Calculated properties

Compound & Symmetry & Functional & Remark & Mixing enthalpy with respect to P4/ncc WO$_{3}$ and P4/ncc MoO$_{3}$ [meV/atom] \\
\hline
MoW3O12 & P4 & r²SCAN & doubtful: the cell and its end members may not have kept one structure & 2.991 \\
Mo3 O12 W1 & P4 & GGA-PBEsol & doubtful: the cell and its end members may not have kept one structure & 2.754 \\